MACE-MPA-0 (machine-learned potential) predicts that HfNi2Ru4Zn [Amm2, #38] has an enthalpy of formation of -0.07 eV/atom.

SevenNet-l3i5+D3(BJ) (machine-learned potential) predicts that Cd3Hg2STe4 [P1, #1] has an enthalpy of formation of -0.30 eV/atom.

r²SCAN+SOC predicts that Ba2Au3Ge [Pmm2] (remark: doubtful: it includes the strain energy of another functional's geometry) has an enthalpy of formation of -0.74 eV/atom.

DFT (PBEsol) predicts that SrPt2CuSi2 [P-3m1, #164] has an enthalpy of formation of -0.76 eV/atom.

r2SCAN meta-GGA gives TiNbMoAl [P4mm, #99] an enthalpy of formation of -0.32 eV/atom.

PET-OMAD-S (machine-learned potential) gives Al5Ga3P4As4 [Cm, #8] an enthalpy of formation of -0.23 eV/atom.

DFT (PBEsol) predicts that Ca4Zn4As3PH4 [Cm] has an enthalpy of formation of -0.69 eV/atom.

BEEF-vdW gives ordered HfTe1.5Se1.5 [Pm, #6] an enthalpy of formation of -0.78 eV/atom.

RPA@r²SCAN predicts that TiV5S6 [P-31m, #162] has an enthalpy of formation of -1.17 eV/atom.

HSE06 hybrid DFT predicts that IrPt4Ni7 [P-3m1, #164] (remark: doubtful) has an enthalpy of formation of -0.25 eV/atom.

DFT (PBEsol) predicts that Ca2Pd6Ga [C2/m, #12] has an enthalpy of formation of -0.62 eV/atom.

DFT (PBEsol) predicts that Hf3N4 [C2/m] has an enthalpy of formation of -1.74 eV/atom.

r2SCAN meta-GGA gives ZnCd4S2Te3 [Cm, #8] an enthalpy of formation of -0.62 eV/atom.

vdW-DF3-opt1 gives Zr2TaSe2S3Te [Cm, #8] an enthalpy of formation of -1.28 eV/atom.

MS-PBEl gives Sr4BiSbO [Cmcm, #63] (remark: doubtful: it includes the strain energy of another functional's geometry) an enthalpy of formation of -1.53 eV/atom.

r²SCAN+rVV10 predicts that LaTi2Zn9 [R-3m, #166] (remark: doubtful: it includes the strain energy of another functional's geometry) has an enthalpy of formation of -0.29 eV/atom.

r2SCAN meta-GGA predicts that SrCoZnP [P4/nmm, #129] has an enthalpy of formation of -0.59 eV/atom.

HSE06 hybrid DFT predicts that La4InGa3 [R-3m] (remark: doubtful: it includes the strain energy of another functional's geometry) has an enthalpy of formation of -0.63 eV/atom.

DFT (PBEsol) gives VCr3Pt12 [Im-3m, #229] an enthalpy of formation of -0.31 eV/atom.

r²SCAN+D3(BJ) gives Mg5HgO6 [C2/m, #12] an enthalpy of formation of -2.54 eV/atom.

DFT-LDA gives Ca2Nb2SnGe [Cmcm, #63] (remark: doubtful: it includes the strain energy of another functional's geometry) an enthalpy of formation of -0.39 eV/atom.

r²SCAN+rVV10 gives CsRbK2Sr4Bi4 [I4mm, #107] (remark: doubtful: it includes the strain energy of another functional's geometry) an enthalpy of formation of -0.84 eV/atom.

r2SCAN meta-GGA predicts that Sc6RuIr4 [Immm, #71] has an enthalpy of formation of -0.96 eV/atom.

r²SCAN+D4 gives Na3Sr3Sb2Bi [P-62m, #189] an enthalpy of formation of -0.98 eV/atom.